r2SCAN+rVV10 run on short-circuited stack of SrO-terminated SrRuO₃(001) bottom electrode, tetragonal P4mm PbTiO₃ (001) film and Pt(001) top electrode, 17-cation-plane film with TiO₂ terminations, cubic-perovskite SrRuO₃ and fcc Pt matched to the film in-plane lattice, sharp interfaces, single domain, P pointing toward the bottom interface (remark: not checked against measurements) finished: out-of-plane strain in the film's middle (relative to the bulk at the same in-plane lattice) = -2.2 %, mean out-of-plane polar cation-anion offset in the bulk = 0.41 Å